First-principles data

formula; theory; remark; migration barrier of the Sn_Ru–V_Ru complex [eV]
lattice diffusion of Sn in Ru; GGA-PBEsol; the same calculation in r2SCAN missed its lab check; 2.62